Computed values

Cs3UNp2S6 (space group C2/m); r²SCAN+rVV10; net spin moment 0.9 μB/atom
Ca2Au3Sn (space group Pmm2); r2SCAN; density of states at the Fermi energy 0.38 per eV per atom
La4SnPTe2 (space group P2/m); r²SCAN+rVV10; density of states at the Fermi energy 0.33 per eV per atom
C8H11N3O4 (space group P21); r²SCAN+rVV10; average C Bader charge 0.67 e; average H Bader charge 0.33 e; average O Bader charge -1.27 e; average N Bader charge -1.33 e
La2Mg4RhPt (space group Amm2); r2SCAN; average volume per atom 23 Å³/atom
Hf2WSi2 (space group P4/mbm); r2SCAN; small-sphere absorption in water over the 400–700 nm range 12 μm²/μm³; small-sphere absorption in water over the 700–1350 nm range 4.3 μm²/μm³
VMnSi4 (space group C2/m); r2SCAN; Curie point 191 K; MFA critical temperature Tc 321 K; Curie-Weiss temperature θCW 321 K; spin wave (SW) bandwidth WSW 529 meV
Ag2SiTeS4 (space group P1); r²SCAN+rVV10; elastic constant C44 17.5 GPa; elastic constant C55 22.3 GPa; elastic constant C66 17.0 GPa; elastic constant C14 1.7 GPa; elastic constant C15 -11.7 GPa; elastic constant C16 -9.7 GPa